{"compound": "a-InGaZnO4 at a low density of 5.53 g/cm³", "system": "O atom (bonded to 2 In and 1 Zn; 3.04 Å from the defect) (the higher in shift of 2 such) at an O vacancy holding one H (charge +1; as H on metal; the missing O was bonded to 3 In and 1 Zn; nearest metals In at 1.8 Å, In at 2.5 Å, In at 2.8 Å, In at 2.9 Å and Zn at 3.0 Å)", "method": "DFT-r2SCAN", "remark": "not checked against measurements; a learned potential made the glass; without the cell's charged background, about 0.2 eV higher per unit of positive charge; with the core hole its sign may differ", "initial-state O 1s core-level binding energy shift relative to the O average in the defect-free film [eV]": 0.23, "defect-induced initial-state shift in the O 1s binding energy of the same atom [eV]": 0.42}